Computed values

At the r2SCAN+rVV10 level, Fe2Pd3Ni3 (Pmmm) (-3% biaxial strain in the (001) plane) shows a computed energy gap of 0.00 eV.